Simulation summary

Hf3Zr3C2N4 (space group #6)
functional: optB88-vdW
remark: doubtful: it includes the strain energy of another functional's geometry
energy of mixing from Hf3CN2 and Zr3CN2 in the P21/m structure: 7.302 meV/atom

Hf2CO(10-10) (space group #166), 5.6 Å film
functional: PBEsol
surface energy: 2.78 J/m²

In3Ga2P2As3 (space group R3m), neutral Ga vacancy (next to 1 As and 3 P), 30-atom cell
functional: PBEsol
computed gap between filled and empty levels: 0.000 eV

In2CO (space group R3m), (11-20) surface, 3.7 Å film
functional: MACE-MPA-0 (machine-learned potential)
surface energy: 0.77 J/m²

In2O3(100) (space group #60), 8.0 Å film
functional: PBEsol
ionization potential: 5.81 eV
experiment: In2O3 (Ia-3): ionisation energy = 8.15 eV

In6N5P (space group #156), Sn(In) defect (site 1 of 6), 5.56% Sn
functional: PBEsol
lattice constant a: 3.629 Å
lattice constant c: 17.84 Å
mean distance from the doped site to its nearest neighbour: 2.123 Å
change in volume per atom: 0.450 %

NbVO5 (space group #9), N(O) defect (site 3 of 5), 10% N
functional: PBE+U
net spin moment of the cell: 1 μB
largest spin moment on one atom: 0.514 μB

MgAgN (space group Pnma), (010) surface, 3.6 Å film
functional: PBEsol
mean distance to the nearest neighbour: 2.112 Å
distance between the film's outermost nuclei: 2.691 Å
shortest distance between two atoms: 2.041 Å

SnSi5C6 (space group #156), Ga(Sn) defect, 1 in 4
functional: SevenNet-l3i5 (machine-learned potential)
substitution energy: -1.52 eV

Na2Li2SeS3 (space group #156)
functional: PBE+D3(BJ)
mean electron effective mass: 0.43 electron masses

CdHgS2 (space group #156), neutral S(i) defect, 36-atom cell
functional: revTPSS
computed gap between filled and empty levels: 0.039 eV

NbIrSi (space group Pnma), (010) surface, 7.6 Å film
functional: PET-OMAD-S (machine-learned potential)
surface energy: 2.93 J/m²

TaNbAs4 (space group #8)
functional: HSE06
computed band gap: 0.00 eV

Ge2Al2S5 (space group #164), 2D form, 1 layer
functional: MS2
computed band gap: 0.16 eV

FeRu3Zn2Ge2 (space group #107)
functional: LDA
net magnetic moment: 0.28 μB per atom

AgNO2 (space group #44), neutral V(Ag) defect, 32-atom cell, from the pure elements
functional: r2SCAN+rVV10
remark: doubtful: it includes the strain energy of another functional's geometry
formation energy: 1.09 eV

LiMn2InTe4 (space group I-42m)
functional: PBE
largest spin moment on one atom: 4.002 μB

Hf2ZrTiWN5 (space group #44)
functional: r2SCAN+rVV10
remark: doubtful: it includes the strain energy of another functional's geometry
energy of mixing from Hf2ZrTi2N5 and Hf2ZrW2N5 in the Imm2 structure: 15.24 meV/atom

ScInN2(010) (space group #59), 9.1 Å film
functional: PBE
ionization potential: 4.02 eV

Al4N3P (space group Amm2)
functional: PBEsol
density of states within about 0.4 eV of the Fermi level: 0.066 states/eV per atom

HfZrSe2Te2 (space group #6), 2D form, 3 layers
functional: PBE+D3(BJ)
remark: doubtful: the k-mesh, or the interpolation on it, may be too coarse
density of states within about 0.2 eV of the Fermi level: 0.202 states/eV per atom

InGaSe2 (space group #160), 2D form, 4 layers
functional: HSE06@PBE
computed smallest direct gap: 1.183 eV

CrB4(110) (space group #71), 9.7 Å film
functional: PBEsol
density of states within about 0.2 eV of the Fermi level: 0.324 states/eV per atom

layered hexagonal AlN(11-20) (space group #194), 8.3 Å film
functional: PBE
electron affinity: 2.77 eV
experiment: AlN (phase not stated): electron affinity = 1.9 eV (clean surface, approximate)

Bi2AlRuO6 (space group #148)
functional: r²SCAN
remark: doubtful: it includes the strain energy of another functional's geometry
formation energy: -1.69 eV per atom

rutile VO2 (space group P42/mnm), (100) surface, 9.1 Å film
functional: LDA
surface energy: 1.18 J/m²

InGaAl2O6 (space group R3)
functional: r²SCAN
formation energy: -2.52 eV per atom

FePtNi(11-20) (space group #156), 5.3 Å film
functional: PET-OMat-S (machine-learned potential)
surface energy: 2.17 J/m²

HfGeO4 (space group C2/c)
functional: HSE06@PBE
computed widest gap near the Fermi level: 6.257 eV
computed gap between filled and empty levels: 6.257 eV

AuPdSn2 (space group #164)
functional: PBE
formation energy: -0.35 eV per atom

GaAlAs2(100) (space group #31), 4.0 Å film
functional: SCAN
computed smallest direct gap: 2.050 eV

O3-NaCoO2(11-20) (space group #166), 8.8 Å film
functional: PBE
computed band gap: 0.00 eV